According to HISS, triclinic Cr3W3Os2S8 (space group #1) (remark: doubtful: the cell isn't fully relaxed) has an enthalpy of mixing ΔH_mix from the P-1 end members W3OsS4 and Cr3OsS4 of -44.00 meV atom⁻¹.